Formula, System, Method, Length of the breaking Si–Si bond [angstrom], Breaking-bond Si-Si bond order (Mayer), r(Rh–Si) of the shorter forming bond [angstrom], Rh-Si Mayer bond order of the shorter forming bond, "Rh-Si bond distance, longer forming bond [angstrom]", Mayer bond order of the longer nascent Rh–Si bond
oxidative addition (OA) saddle point of the gas-phase reaction RhH(PF3)3 + Si2H6 → RhH(SiH3)2(PF3)3, singlet-state reaction, ωB97X-D3(BJ), 2.38, 0.85, 2.92, 0.18, 2.97, 0.16